{"compound": "(-111) facet of monoclinic HfO2, bare before replacement of O by 2 F at 3.1 nm⁻²", "system": "recoil ejection of HfF from the surface, collective outward surface-normal recoil of 16.55 eV on HfF with its co-shared ligands, 4 Hf-O, 2 Hf-F and 1 F-Hf substrate bonds, Hf 1.78 Å below the highest atom, 1.31 nm² cell, 0 K, one trajectory, ejecta = kicked atoms and ligands that came along, less those that separated", "method": "r²SCAN molecular dynamics", "remark": "may be off, as the trajectory didn't conserve energy well", "rise of the departing fragment (at 14.38 fs) [Å]": 0.56, "rise of the departing fragment (at 26.82 fs) [Å]": 1.00, "rise of the departing fragment (at 43.66 fs) [Å]": 1.51, "rise of the departing fragment (at 63.08 fs) [Å]": 2.00, "rise of the departing fragment (at 88.12 fs) [Å]": 2.52, "rise of the departing fragment (at 116.91 fs) [Å]": 3.03}